compound	system	functional	remark	result
α-cristobalite SiO<sub>2</sub>(101) surface with 4.9 single silanol groups per nm²	surface O atom (bonded to Si, and to Mg of the adsorbate; 0.3 Å below the adsorbate-free surface's top heavy atom) beside the adsorbed product of the step O-Mg(C5H5)* + NH3 → O-Mg(NH2)* + CpH (earlier: MgCp2 binds at O-H and loses Cp as CpH), adsorbed at an areal density of 0.61/nm²	HSE06 ΔSCF on r²SCAN+rVV10 geometries	its lab check passed, but had no case like this; the product may have lower forms	E<sub>B</sub>(O 1s) (adsorbate-free surface E<sub>vac</sub> = 0, calibrated to one experimental line) 536.31 eV; E<sub>B</sub>(O 1s) − E<sub>B</sub>(substrate O 1s) -1.64 eV
hydroxylated (-111) surface of monoclinic HfO<sub>2</sub> with 2.3 terminal and 2.3 bridging OH groups per nm²	surface O atom (bonded to 3 Hf, and to Zr of the adsorbate; 1.3 Å below the adsorbate-free surface's top heavy atom) beside reacted Zr(NMe2)4 (split into C6H18N3Zr (on Hf and O) and C2H7N (with H from the slab, with no bond to the surface)), adsorbed at an areal density of 0.76/nm²	PBEsol ΔSCF on r²SCAN+rVV10 geometries	its lab check passed, but had no case like this; other products may be lower	E<sub>B</sub>(O 1s) (adsorbate-free surface E<sub>vac</sub> = 0, calibrated to one experimental line) 535.21 eV; E<sub>B</sub>(O 1s) − E<sub>B</sub>(substrate O 1s) -0.14 eV
bare a-Al<sub>2</sub>O<sub>3</sub> surface	surface O atom (bonded to 2 Al, and to Si of the adsorbate; 0.1 Å above the adsorbate-free surface's top heavy atom) beside reacted SiH4 (split into SiH3 (on O) and H (on Al)), adsorbed at an areal density of 0.90/nm²	r²SCAN ΔSCF on r²SCAN+rVV10 geometries	its lab check passed, but had no case like this; one small patch, and a learned potential made the glass; other products may be lower	E<sub>B</sub>(O 1s) (adsorbate-free surface E<sub>vac</sub> = 0, calibrated to one experimental line) 537.98 eV; E<sub>B</sub>(O 1s) − E<sub>B</sub>(substrate O 1s) 1.11 eV; initial-state contribution to the O 1s core-level shift relative to the substrate peak 0.87 eV; final-state term of ΔE<sub>B</sub>(O 1s) relative to the substrate peak 0.24 eV